r2SCAN on HSE06 geometries predicts that substitutional W on the Al site (W_Al) in 2H-AlN (charge -1, spin 2, about Cs symmetry, nucleus: N with 3 Al at 1.83 to 1.86 Å and 1 W at 2.16 Å, 2.16 Å from the atom with the most spin, mean of 2 alike) (remark: sensitive to the k-mesh; the sign means little, as η is near 1) has an e²Qq/h (¹⁴N) of -0.34 MHz.